Relaxed structures from a DFT study of an As vacancy near the interface of Al2O3 on As-terminated In0.5Ga0.5As(001)

They can include metastable forms and reference structures, such as a clean host or a free molecule. Learned potentials proposed many of the starting structures, and made any amorphous part.

A periodic cell (Al58As55Ga24H4In24O81, charge -3), relaxed in HSE06:
246
Lattice="11.849 0 0 0 11.7451 0 -0.5169 -0.4714 31.2563" pbc="T T T"
As 0.938 0.715 0.223
As 7.968 2.07 0.24
As 4.147 4.682 0.207
As 8.114 7.708 0.259
As 10.626 4.754 0.367
H 5.247 5.7 0.462
As 0.623 6.438 0.463
As 3.469 9.307 0.629
As 9.596 9.651 0.641
In 11.79 2.707 1.571
In 5.788 8.675 1.556
Ga 2.647 11.422 1.602
In 5.713 2.875 1.661
Ga 8.524 11.706 1.728
Ga 8.993 5.865 1.83
Ga 2.594 5.666 1.874
In 11.678 8.534 1.874
As 4.114 1.238 3
As 10.084 1.319 3.1
As 7.372 4.348 3.083
As 4.179 7.126 3.153
As 7.255 10.121 3.192
As 1.407 4.064 3.284
As 1.381 10.062 3.276
As 10.128 7.203 3.492
Ga 8.675 2.758 4.561
In 5.654 11.59 4.641
Ga 2.839 2.651 4.663
In 5.704 5.643 4.668
Ga 2.798 8.566 4.655
In 11.581 11.536 4.659
In 11.706 5.572 4.781
Ga 8.644 8.668 4.758
As 1.418 1.204 6.103
As 7.319 1.288 6.06
As 4.183 4.112 6.135
As 10.02 4.131 6.136
As 1.456 7.105 6.147
As 7.28 7.131 6.138
As 4.129 10.058 6.117
As 10.046 10.087 6.181
In 11.662 2.67 7.592
Ga 2.801 5.604 7.583
Ga 8.666 5.641 7.596
In 5.704 8.589 7.633
In 11.666 8.561 7.619
Ga 2.76 11.485 7.615
Ga 8.671 11.567 7.584
In 5.758 2.676 7.653
As 1.414 4.159 9.016
As 7.332 10.072 9.022
As 4.148 1.184 9.077
As 10.068 1.215 9.056
As 7.317 4.19 9.091
As 4.142 7.055 9.058
As 10.062 7.07 9.051
As 1.413 10.019 9.086
Ga 2.763 2.688 10.511
Ga 8.71 2.698 10.526
In 11.66 5.58 10.536
Ga 2.772 8.493 10.549
Ga 8.689 8.586 10.498
In 5.692 5.613 10.619
In 5.767 11.476 10.581
In 11.663 11.494 10.566
As 7.376 1.226 11.978
As 1.388 1.275 11.987
As 4.117 4.068 12.043
As 10.126 4.073 11.991
As 1.392 7.028 12.012
As 7.325 7.135 11.968
As 4.201 9.916 11.97
As 10.098 9.973 11.979
Ga 8.703 5.58 13.345
Ga 2.795 11.45 13.289
Ga 8.859 -0.17 13.437
Ga 2.69 5.499 13.521
In -0.178 8.511 13.52
In 5.786 2.622 13.567
In 11.589 2.572 13.649
In 5.753 8.5 13.612
As 4.122 1.074 14.808
Ga 7.127 4.438 14.796
As 9.985 7.006 14.847
As 1.424 10.131 14.779
As 7.412 10.166 14.836
As 4.061 6.935 14.973
As 9.93 1.242 15.134
As 1.297 4.114 15.135
Ga 2.862 8.755 16.229
Ga 8.784 8.677 16.26
Ga 2.646 2.324 16.365
In 5.723 11.469 16.412
In -0.186 11.464 16.474
In 5.759 5.642 16.63
In 11.449 5.667 16.586
H 7.463 2.496 17.252
As 0.739 7.905 17.441
As 6.562 7.971 17.546
As 4.257 3.595 17.721
As 2.021 0.439 17.799
As 10.636 9.396 17.835
As 4.625 9.539 17.82
As 7.354 1.189 18
As 9.96 4.51 18.412
H 1.065 7.662 18.902
Al 5.3 1.912 19.177
Al 2.99 3.885 19.645
O 9.668 -0.246 19.821
O 1.428 4.73 19.841
O 4.722 0.468 19.94
Al -0.155 3.819 19.94
O 6.926 5.999 19.918
Al 6.922 7.926 19.941
O 0.011 2.012 19.966
Al 8.709 5.821 20.017
Al 1.58 1.097 20.113
O 6.923 9.712 20.191
Al 10.461 1.081 20.505
O 8.767 7.604 20.471
Al 8.345 10.717 20.548
Al 7.556 1.825 20.576
O 9.236 2.382 20.583
O 6.111 2.891 20.572
O 3.857 5.197 20.614
Al 5.648 10.963 20.639
O 2.564 2.517 20.757
Al 5.496 5.823 20.921
O 7.172 0.188 21.128
Al 2.163 5.883 21.095
O 5.449 7.597 21.136
O 1.118 -0.109 21.297
O 2.632 7.575 21.462
O 11.218 3.81 21.742
O 8.796 5.032 21.659
O 0.41 6.402 21.686
Al 9.835 8.326 21.728
O -0.306 8.911 21.908
O 9.136 9.948 21.942
Al 9.363 3.398 22.041
Al 4.132 8.416 22.025
O 4.675 10.182 21.994
O 10.529 0.813 22.317
Al 6.029 3.343 22.346
O 6.257 5.158 22.435
Al 0.636 10.43 22.399
O 7.702 2.536 22.478
Al 2.694 3.106 22.469
O 2.048 4.764 22.533
Al 1.074 7.864 22.466
O 4.396 2.808 22.705
Al 0.274 4.993 22.699
Al 7.932 5.953 22.937
O 9.276 7.234 23.038
O 1.9 9.419 23.097
Al 9.747 11.013 23.207
Al 11.426 1.984 23.326
O 1.28 2.482 23.348
Al 4.764 11.075 23.594
O 9.991 3.01 23.727
O 4.111 7.802 23.738
O 5.863 0.793 23.814
O 11.401 10.799 23.848
O 8.442 0.118 24.006
Al 7.422 1.592 24.01
O 3.502 0.585 24.153
O 1.262 7.275 24.166
O 6.251 3.149 24.338
O 7.084 7.109 24.255
Al 4.593 2.058 24.412
O 8.332 4.934 24.411
O -0.386 5.163 24.364
O 6.098 10.048 24.354
Al 2.581 8.6 24.596
O 9.017 9.51 24.584
Al 8.791 7.793 24.656
O 3.219 3.337 24.813
Al 5.394 7.234 24.793
Al 9.948 4.337 24.916
O 3.745 10.033 24.87
Al 7.675 10.532 24.925
O -0.035 1.528 25.031
Al 6.691 4.675 25.08
Al 1.589 2.504 25.215
O 5.131 5.524 25.272
Al -0.107 -0.167 25.389
Al 0.869 6.006 25.406
Al 3.007 -0.224 25.689
O 7.925 1.706 25.828
Al 3.635 4.667 25.867
O 2.543 5.981 26.027
O 9.576 7.044 25.985
Al 5.297 9.905 25.978
O 1.343 10.806 25.952
O 2.423 1.351 26.345
O 4.947 2.023 26.282
O 1.002 3.825 26.253
O 5.316 8.144 26.328
O 2.231 8.505 26.354
O 10.356 0.111 26.495
O 9.87 3.518 26.473
Al 9.548 1.729 26.596
O 7.077 10.33 26.576
Al 6.569 2.391 26.732
O 6.822 4.156 26.746
O 4.398 11.157 26.894
O 0.323 6.714 26.975
Al 10.62 7.594 27.239
O 11.159 9.289 27.296
Al 1.142 9.621 27.355
Al 3.528 2.092 27.528
O 3.524 3.913 27.525
Al 2.185 7.059 27.508
Al 1.149 3.724 27.997
Al 10.639 10.877 27.98
Al 5.233 7.678 28.062
Al 7.676 10.091 28.228
Al 9.714 3.757 28.32
Al 6.777 4.886 28.341
O 3.86 6.599 28.318
O 9.4 1.982 28.379
O 6.915 2.094 28.415
O 6.604 6.62 28.414
O 8.344 8.533 28.41
O 0.477 11.172 28.392
Al 4.759 11.28 28.641
O 1.849 2.191 28.655
O -0.471 4.174 28.67
O 1.717 5.349 28.745
O 1.788 8.511 28.682
O 9.053 11.165 28.694
O 8.482 4.966 28.755
O 10.334 6.831 28.835
O 4.729 9.216 28.8
O 4.463 1.393 28.911
Al 3.639 4.951 29.018
O 6.552 11.246 28.999
Al 8.433 6.913 29.078
Al 8.014 0.866 29.178
O 2.998 11.091 29.221
O 5.463 4.16 29.251
Al -0.059 5.814 29.279
Al 1.567 0.51 29.353
Al 3.087 9.326 29.597
Al 5.689 2.408 29.687
H 9.49 9.392 30.466

A periodic cell (Al58As55Ga24H4In24O81, charge -1), relaxed in HSE06:
246
Lattice="11.849 0 0 0 11.7451 0 -0.5169 -0.4714 31.2563" pbc="T T T"
As 0.95 0.716 0.225
As 7.966 2.068 0.246
As 4.155 4.683 0.211
As 8.121 7.709 0.268
As 10.633 4.759 0.371
H 5.255 5.703 0.459
As 0.63 6.439 0.46
As 3.476 9.309 0.63
As 9.598 9.656 0.653
In 11.797 2.709 1.566
In 5.796 8.678 1.552
Ga 2.656 11.423 1.606
In 5.717 2.88 1.674
Ga 8.522 11.709 1.738
Ga 9.004 5.872 1.842
Ga 2.6 5.669 1.876
In 11.686 8.536 1.873
As 4.115 1.241 3.022
As 10.088 1.326 3.11
As 7.381 4.349 3.106
As 4.181 7.133 3.162
As 7.255 10.12 3.207
As 1.408 4.066 3.291
As 1.387 10.063 3.289
As 10.137 7.211 3.507
Ga 8.689 2.763 4.577
Ga 2.833 2.655 4.673
In 5.701 5.645 4.675
Ga 2.803 8.566 4.666
In 11.582 11.542 4.659
In 5.652 11.583 4.652
In 11.714 5.576 4.784
Ga 8.646 8.676 4.762
As 1.409 1.208 6.127
As 7.32 1.286 6.075
As 4.17 4.123 6.155
As 10.042 4.136 6.168
As 1.46 7.103 6.171
As 7.282 7.136 6.152
As 4.13 10.055 6.15
As 10.047 10.097 6.197
In 5.745 2.671 7.644
In 11.678 2.676 7.632
Ga 2.795 5.604 7.612
Ga 8.681 5.659 7.59
In 11.674 8.574 7.615
Ga 2.75 11.487 7.626
Ga 8.671 11.577 7.589
In 5.7 8.572 7.654
As 7.322 10.085 9.04
As 4.138 1.19 9.095
As 10.052 1.227 9.09
As 1.451 4.141 9.096
As 7.311 4.202 9.072
As 4.138 7.04 9.109
As 10.072 7.089 9.072
As 1.412 10.017 9.116
Ga 8.636 2.696 10.505
In -0.174 5.598 10.539
Ga 8.712 8.638 10.482
Ga 2.835 2.682 10.603
In 5.684 5.553 10.623
Ga 2.759 8.483 10.576
In 5.728 11.468 10.582
In 11.661 11.505 10.568
As 7.25 7.204 11.933
As 1.373 1.283 12.014
As 7.268 1.282 11.997
As 10.085 4.056 12.002
As 4.174 9.917 12
As 10.081 10.018 12.016
As 1.413 6.992 12.068
As 4.269 3.994 12.201
Ga 8.941 5.905 13.043
Ga 2.774 11.459 13.312
Ga 8.771 -0.114 13.41
In -0.197 8.503 13.513
Ga 5.825 2.531 13.596
Ga 2.777 5.486 13.568
In -0.2 2.646 13.667
In 5.724 8.547 13.668
As 4.165 1.114 14.754
As 1.402 10.114 14.798
As 9.927 6.996 14.921
As 7.39 10.228 14.858
As 4.156 6.877 15.036
As 9.91 1.325 15.081
As 1.357 4.131 15.182
In 7.475 3.095 15.691
Ga 2.883 8.716 16.234
Ga 8.725 8.738 16.289
Ga 2.718 2.319 16.377
In 6.115 5.578 16.497
In -0.218 11.471 16.5
In 5.669 11.495 16.451
In 11.477 5.644 16.607
As 0.728 7.906 17.435
As 6.589 7.984 17.528
H 8.494 0.685 17.601
As 2.02 0.407 17.748
As 4.431 3.458 17.735
As 7.223 1.471 17.826
As 10.614 9.395 17.833
As 4.626 9.522 17.819
As 9.935 4.491 18.369
H 1.022 7.652 18.9
Al 2.985 4.074 19.441
O 9.62 -0.168 19.706
Al 4.625 2.022 19.798
O 1.405 4.752 19.781
Al -0.179 3.837 19.907
O 6.925 5.996 19.876
Al 6.945 7.925 19.929
O 4.606 0.357 20.04
Al 1.577 1.061 20.045
O 0.044 2.03 19.968
Al 8.704 5.816 20.004
O 6.946 9.707 20.175
Al 7.482 1.861 20.409
O 8.785 7.598 20.433
Al 10.431 1.12 20.465
O 9.184 2.405 20.522
O 3.842 5.276 20.51
Al 8.354 10.75 20.495
O 2.831 2.523 20.566
O 6.001 2.86 20.629
Al 5.666 10.919 20.653
Al 5.499 5.838 20.889
O 7.155 0.226 21.01
Al 2.153 5.923 21.066
O 5.468 7.606 21.112
O 1.17 -0.107 21.268
O 2.641 7.595 21.455
O 8.782 5.036 21.638
O 11.196 3.848 21.682
O 0.419 6.42 21.656
Al 9.846 8.337 21.695
O -0.295 8.925 21.89
O 9.166 9.978 21.866
Al 9.334 3.389 22.016
Al 4.154 8.405 22.031
O 4.712 10.151 22.011
O 10.536 0.814 22.249
Al 2.727 3.126 22.417
Al 6.051 3.362 22.403
O 2.048 4.753 22.444
O 6.246 5.173 22.402
Al 0.658 10.445 22.385
O 7.706 2.56 22.469
Al 1.08 7.877 22.468
O 4.402 2.789 22.675
Al 0.267 5.003 22.662
Al 7.934 5.96 22.931
O 9.278 7.249 23.003
O 1.901 9.424 23.103
O 1.306 2.466 23.237
Al 9.747 10.983 23.199
Al 11.447 1.961 23.276
Al 4.777 11.068 23.598
O 10.019 2.997 23.681
O 4.126 7.789 23.734
O 5.871 0.803 23.784
O 11.416 10.831 23.818
O 8.454 0.131 23.972
Al 7.432 1.596 23.989
O 3.512 0.577 24.14
O 1.278 7.254 24.148
O 7.1 7.117 24.237
O 6.241 3.169 24.319
O -0.376 5.153 24.329
Al 4.592 2.05 24.407
O 8.343 4.925 24.392
O 6.118 10.062 24.355
O 9.035 9.54 24.509
Al 8.806 7.816 24.625
Al 2.593 8.593 24.595
O 3.225 3.354 24.767
Al 5.411 7.232 24.796
Al 9.966 4.311 24.883
O 3.762 10.026 24.865
Al 7.692 10.554 24.917
O 0.024 1.532 24.969
Al 6.713 4.672 25.098
Al 1.612 2.509 25.172
O 5.155 5.523 25.273
Al -0.082 -0.151 25.37
Al 0.882 5.98 25.398
Al 3.019 -0.227 25.683
O 7.913 1.7 25.813
Al 3.649 4.667 25.856
O 1.355 10.81 25.944
O 2.562 5.984 26.012
O 9.583 7.085 25.96
Al 5.317 9.905 25.979
O 1.016 3.839 26.212
O 2.438 1.363 26.314
O 4.949 2.032 26.265
O 5.337 8.145 26.327
O 2.233 8.505 26.344
O 9.877 3.505 26.446
O 10.379 0.137 26.47
Al 9.529 1.727 26.597
O 7.11 10.327 26.567
Al 6.567 2.379 26.743
O 6.839 4.142 26.753
O 4.416 11.163 26.885
O 0.33 6.707 26.956
Al 10.633 7.599 27.224
O 11.166 9.298 27.278
Al 1.149 9.624 27.349
Al 3.525 2.09 27.523
O 3.523 3.91 27.509
Al 2.193 7.058 27.497
Al 1.157 3.727 27.966
Al 10.65 10.887 27.961
Al 5.243 7.676 28.063
Al 7.691 10.089 28.227
Al 9.721 3.76 28.303
Al 6.784 4.882 28.347
O 3.867 6.597 28.311
O 9.393 1.989 28.372
O 6.913 2.085 28.42
O 6.612 6.616 28.418
O 8.351 8.532 28.416
O 0.484 11.178 28.383
O 1.851 2.189 28.628
O -0.464 4.173 28.644
Al 4.765 11.274 28.639
O 1.724 5.346 28.73
O 1.792 8.509 28.673
O 9.064 11.173 28.675
O 8.492 4.965 28.75
O 10.344 6.83 28.82
O 4.733 9.217 28.794
O 4.464 1.39 28.902
Al 3.642 4.949 29.009
O 6.562 11.242 28.994
Al 8.444 6.911 29.075
Al 8.014 0.86 29.181
O 5.46 4.154 29.244
O 3.001 11.088 29.211
Al 1.573 0.511 29.346
Al -0.052 5.811 29.267
Al 3.089 9.324 29.591
Al 5.684 2.403 29.689
H 9.485 9.408 30.478

A periodic cell (Al58As56Ga24H4In24O81), relaxed in r2SCAN:
247
Lattice="11.849 0 0 0 11.7451 0 -0.5169 -0.4714 31.2563" pbc="T T T"
As 0.933 0.725 0.23
As 4.13 4.696 0.221
As 7.942 2.066 0.256
As 8.113 7.722 0.263
As 10.627 4.798 0.407
H 5.236 5.715 0.443
As 0.644 6.47 0.501
As 3.474 9.341 0.635
As 9.595 9.683 0.649
In 11.793 2.729 1.574
In 5.792 8.698 1.56
Ga 2.645 11.446 1.611
Ga 8.514 -0.016 1.75
In 5.715 2.914 1.687
Ga 2.605 5.688 1.909
Ga 8.994 5.911 1.865
In 11.682 8.58 1.89
As 4.102 1.276 3.022
As 10.077 1.355 3.123
As 7.377 4.387 3.125
As 4.175 7.164 3.186
As 7.252 10.144 3.22
As 1.409 4.084 3.309
As 1.389 10.101 3.309
As 10.127 7.254 3.522
Ga 8.68 2.797 4.583
In 5.65 11.629 4.646
Ga 2.842 2.687 4.681
In 5.702 5.686 4.697
Ga 2.801 8.604 4.679
In 11.579 11.58 4.674
In 11.709 5.611 4.783
Ga 8.644 8.716 4.776
As 1.42 1.248 6.135
As 7.32 1.319 6.09
As 4.125 10.109 6.149
As 4.166 4.159 6.173
As 10.019 4.188 6.167
As 1.453 7.142 6.175
As 7.282 7.185 6.173
As 10.037 10.137 6.215
In 11.671 2.73 7.599
Ga 2.789 5.651 7.605
Ga 8.669 5.705 7.607
In 11.663 8.607 7.623
Ga 2.758 11.533 7.628
Ga 8.665 11.611 7.607
In 5.758 2.72 7.653
In 5.712 8.656 7.652
As 4.142 1.242 9.109
As 10.06 1.279 9.072
As 1.407 4.212 9.075
As 7.33 4.235 9.101
As 4.13 7.12 9.073
As 10.044 7.147 9.096
As 1.412 10.067 9.108
As 7.333 10.129 9.095
Ga 2.769 2.736 10.528
Ga 8.721 2.762 10.519
Ga 2.765 8.549 10.547
In 11.654 11.553 10.543
In 11.625 5.642 10.554
In 5.701 5.675 10.574
Ga 8.691 8.652 10.558
In 5.753 11.55 10.613
As 1.375 1.32 11.998
As 7.371 1.346 12.025
As 4.125 4.166 12.047
As 1.371 7.095 12.02
As 7.309 7.154 12.007
As 4.176 9.98 11.995
As 10.082 10.106 12.04
As 10.076 4.136 12.056
Ga 2.78 11.515 13.295
Ga 8.668 5.646 13.403
Ga 8.771 -0.077 13.478
In 5.784 2.771 13.55
Ga 2.676 5.57 13.481
In -0.19 8.591 13.502
In -0.185 2.711 13.621
In 5.743 8.555 13.588
As 4.145 1.159 14.779
As 1.421 10.183 14.814
As 4.011 7.005 14.931
As 9.986 7.062 14.869
As 7.449 10.171 14.853
As 7.353 4.307 15.056
As 10.125 1.257 15.192
As 1.386 4.154 15.155
Ga 2.861 8.782 16.234
Ga 8.811 8.703 16.305
In 5.674 11.436 16.302
Ga 2.701 2.336 16.383
Ga 8.752 2.881 16.529
In 5.649 5.705 16.532
In 11.539 5.72 16.495
In -0.075 11.427 16.65
As 0.769 7.91 17.497
As 6.606 7.953 17.508
As 4.35 3.571 17.723
As 7.248 1.369 17.769
As 4.646 9.54 17.803
As 2.127 0.472 17.853
As 10.645 9.38 17.934
H 8.232 0.302 18.183
As 9.985 4.5 18.271
H 1.098 7.621 18.947
Al 5.336 1.948 19.266
Al 3.001 3.87 19.632
O 9.637 -0.241 19.75
O 1.421 4.706 19.745
O 6.865 5.953 19.839
O 4.789 0.444 19.873
O 0.01 1.969 19.929
Al -0.126 3.758 19.877
Al 6.914 7.898 19.916
Al 8.618 5.75 19.974
Al 1.6 1.095 20.149
O 6.941 9.685 20.141
O 8.771 7.526 20.405
Al 10.474 1.031 20.514
Al 8.366 10.674 20.532
O 9.245 2.356 20.553
O 6.155 2.863 20.606
O 3.841 5.195 20.565
Al 5.666 10.926 20.626
Al 7.588 1.822 20.787
O 2.573 2.519 20.757
Al 5.468 5.817 20.906
Al 2.145 5.883 21.043
O 7.194 0.155 21.099
O 5.456 7.594 21.098
O 1.109 -0.119 21.292
O 2.642 7.565 21.413
O 11.186 3.9 21.602
O 8.755 4.997 21.599
O 0.406 6.412 21.619
Al 9.86 8.263 21.677
O -0.299 8.903 21.88
O 9.148 9.887 21.897
Al 9.424 3.406 22.01
Al 4.131 8.406 22.013
O 4.689 10.17 21.966
O 10.516 0.75 22.299
Al 6.026 3.357 22.404
O 6.248 5.16 22.399
Al 1.09 7.862 22.428
Al 0.641 10.416 22.408
O 7.74 2.52 22.501
Al 2.682 3.106 22.516
O 2.024 4.757 22.472
Al 0.253 5.001 22.649
O 4.393 2.797 22.675
Al 7.926 5.929 22.927
O 9.287 7.194 22.997
O 1.929 9.41 23.064
O 1.225 2.464 23.32
Al 9.722 10.881 23.253
Al 11.412 1.862 23.372
Al 4.766 11.055 23.585
O 10.059 3.007 23.672
O 4.122 7.774 23.71
O 5.861 0.788 23.765
O 11.405 10.764 23.854
O 8.444 0.091 23.993
Al 7.421 1.561 24.037
O 3.494 0.563 24.129
O 1.267 7.27 24.119
O 7.095 7.092 24.224
O 6.251 3.146 24.308
O -0.39 5.167 24.317
O 6.11 10.043 24.345
Al 4.579 2.034 24.398
O 8.34 4.888 24.378
O 9.029 9.496 24.526
Al 8.803 7.766 24.627
Al 2.589 8.581 24.587
O 3.182 3.323 24.75
Al 5.398 7.202 24.78
Al 9.972 4.314 24.906
O 3.753 10.01 24.85
Al 7.68 10.513 24.941
O -0.038 1.463 25.058
Al 6.712 4.644 25.109
Al 1.561 2.476 25.217
O 5.143 5.488 25.255
Al -0.121 -0.233 25.425
Al 0.863 6.013 25.363
Al 3.007 -0.249 25.682
O 7.902 1.672 25.835
Al 3.63 4.639 25.842
O 1.353 10.768 25.95
O 2.534 5.95 25.985
O 9.571 7.015 25.96
Al 5.3 9.877 25.975
O 0.963 3.79 26.243
O 2.426 1.332 26.324
O 4.938 2.021 26.255
O 5.321 8.114 26.31
O 2.246 8.474 26.345
O 10.314 0.054 26.492
O 9.86 3.478 26.453
Al 9.532 1.684 26.613
O 7.091 10.287 26.581
Al 6.552 2.352 26.77
O 6.833 4.117 26.762
O 0.317 6.708 26.918
O 4.41 11.145 26.877
Al 10.617 7.562 27.231
O 11.154 9.263 27.275
Al 1.144 9.587 27.355
Al 3.505 2.072 27.533
O 3.51 3.891 27.499
Al 2.167 7.017 27.496
Al 1.115 3.702 27.989
Al 10.621 10.834 27.998
Al 5.222 7.649 28.051
Al 7.675 10.054 28.247
Al 9.7 3.731 28.31
O 3.85 6.566 28.292
O 9.385 1.956 28.384
O 6.9 2.061 28.443
Al 6.767 4.865 28.357
O 6.601 6.601 28.415
O 8.373 8.5 28.392
O 0.46 11.153 28.384
O 1.837 2.171 28.638
Al 4.747 11.251 28.639
O 11.357 4.143 28.688
O 1.692 5.335 28.727
O 1.773 8.473 28.679
O 9.043 11.137 28.722
O 8.476 4.94 28.766
O 10.344 6.796 28.832
O 4.713 9.191 28.782
O 4.451 1.369 28.902
Al 3.627 4.926 29.008
O 6.542 11.213 29.004
Al 8.44 6.886 29.085
Al 7.999 0.832 29.208
O 5.438 4.132 29.244
O 2.975 11.064 29.192
Al 1.55 0.49 29.347
Al -0.076 5.774 29.337
Al 3.07 9.3 29.589
Al 5.664 2.383 29.709
H 9.499 9.42 30.475
